{"formula": "a-GaZnO (Ga:Zn = 1:1)", "case": "O atom (bonded to 4 Zn; 3.30 Å from the defect) at interstitial H (charge -1; as H on metal; nearest metals Ga at 1.6 Å, Ga at 2.5 Å, Zn at 2.7 Å, Ga at 2.8 Å and Zn at 3.0 Å)", "xc": "r²SCAN", "remark": "not checked against measurements; a learned potential made the glass; usually not the lowest form at this charge; includes a lasting rearrangement of the glass; without the cell's charged background, about 0.2 eV higher per unit of positive charge; with the core hole its sign may differ", "initial-state O 1s binding-energy shift (relative to its element's mean in the defect-free film) [eV]": -0.16, "initial-state O 1s binding-energy shift (relative to the same atom without the defect) [eV]": 0.01}
{"formula": "a-GaZnO (Ga:Zn = 2:1)", "case": "O atom (bonded to 1 Ga and 2 Zn; 3.26 Å from the defect) at an O vacancy holding one H (charge +1; as H on metal; the missing O was bonded to 3 Ga; nearest metals Ga at 1.6 Å, Ga at 2.7 Å, Ga at 3.2 Å, Ga at 3.4 Å and Zn at 3.4 Å)", "xc": "r²SCAN", "remark": "not checked against measurements; a learned potential made the glass; without the cell's charged background, about 0.2 eV higher per unit of positive charge; with the core hole its sign may differ", "initial-state O 1s binding-energy shift (relative to its element's mean in the defect-free film) [eV]": -0.31, "initial-state O 1s binding-energy shift (relative to the same atom without the defect) [eV]": 0.18}
{"formula": "In-Ga-Zn oxide (amorphous, 1:3:2 metal atomic ratio)", "case": "O atom (bonded to 1 In, 2 Ga and 1 Zn; 2.63 Å from the defect) at an O vacancy (charge 0; the missing O was bonded to 1 In, 1 Ga and 2 Zn; nearest metals In at 1.5 Å, Zn at 1.8 Å, Ga at 2.0 Å, Zn at 2.5 Å and Ga at 3.6 Å)", "xc": "r²SCAN", "remark": "not checked against measurements; a learned potential made the glass; with the core hole its sign may differ", "initial-state O 1s binding-energy shift (relative to its element's mean in the defect-free film) [eV]": -0.35, "initial-state O 1s binding-energy shift (relative to the same atom without the defect) [eV]": 0.12}
{"formula": "a-InGaO (In:Ga = 1:5)", "case": "O atom (bonded to 3 Ga; 3.34 Å from the defect) at an O vacancy with one H 2.9 Å away (charge -1; as H on metal; the missing O was bonded to 4 Ga; the metals nearest to the vacant site are Ga at 1.4 Å, Ga at 1.5 Å, Ga at 2.4 Å, Ga at 3.5 Å and Ga at 3.8 Å)", "xc": "r²SCAN", "remark": "not checked against measurements; a learned potential made the glass; metals trap two of the electrons, and in HSE06 such forms are almost never as stable as charge +1; without the cell's charged background, about 0.2 eV higher per unit of positive charge; with the core hole its sign may differ", "initial-state O 1s binding-energy shift (relative to its element's mean in the defect-free film) [eV]": 0.30, "initial-state O 1s binding-energy shift (relative to the same atom without the defect) [eV]": -0.18}
{"formula": "In-Ga-Zn oxide (amorphous, 2:3:1 metal atomic ratio)", "case": "O atom (bonded to 1 Ga and 3 Zn; 3.07 Å from the defect) at interstitial H (charge -1; as H on metal; nearest metals Zn at 1.7 Å, Zn at 2.0 Å, In at 2.4 Å, In at 2.8 Å and Ga at 3.6 Å)", "xc": "r²SCAN", "remark": "not checked against measurements; a learned potential made the glass; usually not the lowest form at this charge; includes a lasting rearrangement of the glass; without the cell's charged background, about 0.2 eV higher per unit of positive charge; with the core hole its sign may differ", "initial-state O 1s binding-energy shift (relative to its element's mean in the defect-free film) [eV]": 0.47, "initial-state O 1s binding-energy shift (relative to the same atom without the defect) [eV]": 0.04}
{"formula": "amorphous In-Ga-Zn oxide (In:Ga:Zn = 3:2:1)", "case": "O atom (bonded to 1 In, 2 Ga and 1 Zn; 3.16 Å from the defect) at interstitial H (charge -1; as H on metal; nearest metals In at 1.8 Å, In at 2.2 Å, Zn at 2.8 Å, In at 3.2 Å and Ga at 3.4 Å)", "xc": "r²SCAN", "remark": "not checked against measurements; a learned potential made the glass; usually not the lowest form at this charge; without the cell's charged background, about 0.2 eV higher per unit of positive charge; with the core hole its sign may differ", "initial-state O 1s binding-energy shift (relative to its element's mean in the defect-free film) [eV]": 0.12, "initial-state O 1s binding-energy shift (relative to the same atom without the defect) [eV]": -0.18}
{"formula": "a-InZnO (In:Zn = 1:2)", "case": "O atom (bonded to 1 In and 3 Zn; 3.66 Å from the defect) at interstitial H (charge +1; as a hydroxyl; nearest metals Zn at 2.4 Å, Zn at 2.4 Å, Zn at 2.5 Å, Zn at 2.6 Å and In at 2.6 Å)", "xc": "r²SCAN", "remark": "not checked against measurements; a learned potential made the glass; without the cell's charged background, about 0.2 eV higher per unit of positive charge; with the core hole its sign may differ", "initial-state O 1s binding-energy shift (relative to its element's mean in the defect-free film) [eV]": 0.44, "initial-state O 1s binding-energy shift (relative to the same atom without the defect) [eV]": 0.08}
{"formula": "amorphous In-Ga-Zn oxide (In:Ga:Zn = 1:4:1)", "case": "O atom (bonded to 3 Ga; 2.74 Å from the defect) at interstitial H (charge -1; as a hydroxyl; nearest metals Ga at 2.5 Å, Ga at 2.6 Å, In at 2.8 Å, Ga at 2.8 Å and Ga at 3.6 Å)", "xc": "r²SCAN", "remark": "not checked against measurements; a learned potential made the glass; metals trap two of the electrons, and in HSE06 such forms are almost never as stable as charge +1; without the cell's charged background, about 0.2 eV higher per unit of positive charge; with the core hole its sign may differ", "initial-state O 1s binding-energy shift (relative to its element's mean in the defect-free film) [eV]": -0.49, "initial-state O 1s binding-energy shift (relative to the same atom without the defect) [eV]": -0.29}
{"formula": "In-Ga-Zn oxide (amorphous, 1:1:4 metal atomic ratio)", "case": "O atom (neighbours Zn at 1.95 Å (which has 4 O), Zn at 2.04 Å (3 O), Zn at 2.05 Å (4 O), In at 2.14 Å (5 O); 2.53 Å from the defect) at an O vacancy holding one H (charge +1; as H on metal; the missing O was bonded to 1 In and 3 Zn; nearest metals Zn at 1.8 Å, Zn at 1.8 Å, Zn at 2.0 Å, In at 2.4 Å and Ga at 3.6 Å)", "xc": "r²SCAN", "remark": "not checked against measurements; a learned potential made the glass; without the cell's charged background, about 0.2 eV higher per unit of positive charge; with the core hole its sign may differ", "initial-state O 1s binding-energy shift (relative to its element's mean in the defect-free film) [eV]": 0.51, "initial-state O 1s binding-energy shift (relative to the same atom without the defect) [eV]": 0.45}
{"formula": "amorphous InGaZnO4 (a-InGaZnO4)", "case": "O atom (bonded to 1 In, 1 Ga and 1 Zn; 2.87 Å from the defect) at an O vacancy with one H 3.5 Å away (charge -1; as H on metal; the missing O was bonded to 3 In and 1 Ga; the metals nearest to the vacant site are In at 1.6 Å, In at 1.8 Å, In at 2.2 Å, Zn at 3.5 Å and Ga at 3.6 Å)", "xc": "r²SCAN", "remark": "not checked against measurements; a learned potential made the glass; metals trap two of the electrons, and in HSE06 such forms are almost never as stable as charge +1; without the cell's charged background, about 0.2 eV higher per unit of positive charge; with the core hole its sign may differ", "initial-state O 1s binding-energy shift (relative to its element's mean in the defect-free film) [eV]": -0.13, "initial-state O 1s binding-energy shift (relative to the same atom without the defect) [eV]": 0.25}
{"formula": "a-InGaO (In:Ga = 2:1)", "case": "O atom (bonded to 4 In; 2.44 Å from the defect) at an O vacancy (charge +2; the missing O was bonded to 3 In and 1 Ga; nearest metals Ga at 1.8 Å, In at 2.1 Å, In at 2.1 Å, In at 2.6 Å and Ga at 3.8 Å)", "xc": "r²SCAN", "remark": "not checked against measurements; a learned potential made the glass; includes a lasting rearrangement of the glass; without the cell's charged background, about 0.2 eV higher per unit of positive charge; with the core hole its sign may differ", "initial-state O 1s binding-energy shift (relative to its element's mean in the defect-free film) [eV]": 0.13, "initial-state O 1s binding-energy shift (relative to the same atom without the defect) [eV]": 0.01}
{"formula": "amorphous Ga2O3 (a-Ga2O3)", "case": "O atom (bonded to 3 Ga; 3.15 Å from the defect) at an O vacancy holding two H (charge 0; as two H on metals; the missing O was bonded to 3 Ga; nearest metals Ga at 1.9 Å, Ga at 2.2 Å, Ga at 2.6 Å, Ga at 2.7 Å and Ga at 2.9 Å)", "xc": "r²SCAN", "remark": "not checked against measurements; a learned potential made the glass; with the core hole its sign may differ", "initial-state O 1s binding-energy shift (relative to its element's mean in the defect-free film) [eV]": 0.00, "initial-state O 1s binding-energy shift (relative to the same atom without the defect) [eV]": -0.30}
{"formula": "In-Ga-Zn oxide (amorphous, 2:1:3 metal atomic ratio)", "case": "O atom (bonded to 2 In and 2 Zn; 3.54 Å from the defect) at interstitial H (charge +1; as a hydroxyl; nearest metals In at 2.4 Å, Zn at 2.4 Å, Zn at 2.5 Å, Zn at 2.6 Å and Zn at 2.7 Å)", "xc": "r²SCAN", "remark": "not checked against measurements; a learned potential made the glass; without the cell's charged background, about 0.2 eV higher per unit of positive charge; with the core hole its sign may differ", "initial-state O 1s binding-energy shift (relative to its element's mean in the defect-free film) [eV]": -0.07, "initial-state O 1s binding-energy shift (relative to the same atom without the defect) [eV]": -0.05}
{"formula": "a-InGaO (In:Ga = 1:2)", "case": "O atom (bonded to 3 Ga; 2.64 Å from the defect) at an O vacancy (charge +2; the missing O was bonded to 2 Ga; nearest metals Ga at 2.2 Å, Ga at 2.7 Å, Ga at 2.9 Å, In at 3.4 Å and In at 3.5 Å)", "xc": "r²SCAN", "remark": "not checked against measurements; a learned potential made the glass; without the cell's charged background, about 0.2 eV higher per unit of positive charge; with the core hole its sign may differ", "initial-state O 1s binding-energy shift (relative to its element's mean in the defect-free film) [eV]": 0.15, "initial-state O 1s binding-energy shift (relative to the same atom without the defect) [eV]": 0.34}
{"formula": "In-Ga-Zn oxide (amorphous, 5:1:3 metal atomic ratio)", "case": "O atom (bonded to 1 In and 3 Zn; 2.85 Å from the defect) at an O vacancy (charge 0; the missing O was bonded to 2 In and 2 Zn; nearest metals Zn at 1.5 Å, In at 1.9 Å, In at 2.0 Å, Zn at 2.9 Å and Zn at 3.5 Å)", "xc": "r²SCAN", "remark": "not checked against measurements; a learned potential made the glass; the structure isn't a minimum in HSE06; with the core hole its sign may differ", "initial-state O 1s binding-energy shift (relative to its element's mean in the defect-free film) [eV]": -0.02, "initial-state O 1s binding-energy shift (relative to the same atom without the defect) [eV]": 0.14}
{"formula": "a-InZnO (In:Zn = 1:1)", "case": "O atom (bonded to 4 In; 2.86 Å from the defect) at interstitial H (charge +1; as a hydroxyl; nearest metals Zn at 2.2 Å, In at 2.6 Å, In at 2.7 Å, In at 2.7 Å and In at 2.9 Å)", "xc": "r²SCAN", "remark": "not checked against measurements; a learned potential made the glass; without the cell's charged background, about 0.2 eV higher per unit of positive charge; with the core hole its sign may differ", "initial-state O 1s binding-energy shift (relative to its element's mean in the defect-free film) [eV]": 0.34, "initial-state O 1s binding-energy shift (relative to the same atom without the defect) [eV]": -0.17}
{"formula": "a-InGaO (In:Ga = 3:1)", "case": "O atom (bonded to 2 In and 1 Ga; 2.78 Å from the defect) at an O vacancy holding two H (charge 0; as two H on metals; the missing O was bonded to 2 In and 2 Ga; nearest metals Ga at 1.8 Å, In at 2.3 Å, Ga at 2.5 Å, In at 2.6 Å and Ga at 3.5 Å)", "xc": "r²SCAN", "remark": "not checked against measurements; a learned potential made the glass; with the core hole its sign may differ", "initial-state O 1s binding-energy shift (relative to its element's mean in the defect-free film) [eV]": -0.05, "initial-state O 1s binding-energy shift (relative to the same atom without the defect) [eV]": 0.04}
{"formula": "In-Ga-Zn oxide (amorphous, 1:3:6 metal atomic ratio)", "case": "O atom (bonded to 1 In, 1 Ga and 2 Zn; 2.79 Å from the defect) at interstitial H (charge -1; as H on metal; nearest metals In at 1.8 Å, Zn at 1.9 Å, Zn at 2.5 Å, Zn at 3.0 Å and Zn at 3.0 Å)", "xc": "r²SCAN", "remark": "not checked against measurements; a learned potential made the glass; usually not the lowest form at this charge; without the cell's charged background, about 0.2 eV higher per unit of positive charge; with the core hole its sign may differ", "initial-state O 1s binding-energy shift (relative to its element's mean in the defect-free film) [eV]": -0.06, "initial-state O 1s binding-energy shift (relative to the same atom without the defect) [eV]": -0.05}
{"formula": "a-GaZnO (Ga:Zn = 1:5)", "case": "O atom (bonded to 1 Ga and 2 Zn; 3.34 Å from the defect) at an O vacancy holding one H (charge -1; as H on metal; the missing O was bonded to 1 Ga and 3 Zn; nearest metals Zn at 1.6 Å, Zn at 2.2 Å, Zn at 2.2 Å, Ga at 2.3 Å and Zn at 3.3 Å)", "xc": "r²SCAN", "remark": "not checked against measurements; a learned potential made the glass; it may ionize in a larger cell; metals trap two of the electrons, and in HSE06 such forms are almost never as stable as charge +1; without the cell's charged background, about 0.2 eV higher per unit of positive charge; with the core hole its sign may differ", "initial-state O 1s binding-energy shift (relative to its element's mean in the defect-free film) [eV]": -0.62, "initial-state O 1s binding-energy shift (relative to the same atom without the defect) [eV]": -0.12}
{"formula": "a-InZnO (In:Zn = 2:1)", "case": "O atom (bonded to 2 In and 2 Zn; 3.02 Å from the defect) at two interstitial H from a split H2 (charge 0; as one H on metal and a hydroxyl; the metals nearest to either H are Zn at 1.6 Å, Zn at 2.4 Å, In at 2.5 Å, Zn at 2.6 Å and In at 2.7 Å)", "xc": "r²SCAN", "remark": "not checked against measurements; a learned potential made the glass; with the core hole its sign may differ", "initial-state O 1s binding-energy shift (relative to its element's mean in the defect-free film) [eV]": 0.20, "initial-state O 1s binding-energy shift (relative to the same atom without the defect) [eV]": 0.00}
{"formula": "a-GaZnO (Ga:Zn = 5:1)", "case": "O atom (bonded to 3 Ga; 3.52 Å from the defect) at interstitial H (charge +1; as a hydroxyl; nearest metals Ga at 2.3 Å, Ga at 2.4 Å, Ga at 2.5 Å, Ga at 2.6 Å and Ga at 3.4 Å)", "xc": "r²SCAN", "remark": "not checked against measurements; a learned potential made the glass; includes a lasting rearrangement of the glass; without the cell's charged background, about 0.2 eV higher per unit of positive charge; with the core hole its sign may differ", "initial-state O 1s binding-energy shift (relative to its element's mean in the defect-free film) [eV]": 0.16, "initial-state O 1s binding-energy shift (relative to the same atom without the defect) [eV]": 0.12}
{"formula": "In-Ga-Zn oxide (amorphous, 3:1:1 metal atomic ratio)", "case": "O atom (bonded to 2 In and 1 Zn; 2.78 Å from the defect) at an O vacancy holding two H (charge 0; as two H on metals; the missing O was bonded to 1 In and 2 Ga; nearest metals Ga at 2.0 Å, Ga at 2.2 Å, In at 2.7 Å, In at 3.4 Å and In at 3.6 Å)", "xc": "r²SCAN", "remark": "not checked against measurements; a learned potential made the glass; with the core hole its sign may differ", "initial-state O 1s binding-energy shift (relative to its element's mean in the defect-free film) [eV]": -0.20, "initial-state O 1s binding-energy shift (relative to the same atom without the defect) [eV]": 0.04}
{"formula": "In-Ga-Zn oxide (amorphous, 10:1:1 metal atomic ratio)", "case": "O atom (bonded to 3 In and 1 Zn; 3.27 Å from the defect) at an O vacancy holding two H (charge +2; as one H on metal and a hydroxyl; the missing O was bonded to 2 Ga and 1 Zn; nearest metals Ga at 1.8 Å, Zn at 1.9 Å, Ga at 2.8 Å, Ga at 3.2 Å and In at 3.5 Å)", "xc": "r²SCAN", "remark": "not checked against measurements; a learned potential made the glass; without the cell's charged background, about 0.2 eV higher per unit of positive charge; with the core hole its sign may differ", "initial-state O 1s binding-energy shift (relative to its element's mean in the defect-free film) [eV]": 0.42, "initial-state O 1s binding-energy shift (relative to the same atom without the defect) [eV]": 0.03}